1. AuGa (#156): DFT-PBE density 12.00 g cm⁻³, ⟨dNN⟩ 2.740 Å, lattice parameter a 3.208 Å, length of lattice vector c 24.85 Å, mean first-shell distance at the Ga site 2.833 Å
2. YGaAl6N8 (C2/m): SCAN average volume per atom 9.3 Å³/atom
3. W₂MoO₉ (#65), under biaxial strain of -0.5% in the (001) plane: DFT-PBEsol calculated bandgap energy 0.24 eV
4. ordered Mg₀.₂₅Cd₀.₇₅S₀.₅Se₀.₅ (#38): DFT (LDA) E_f -0.81 eV atom⁻¹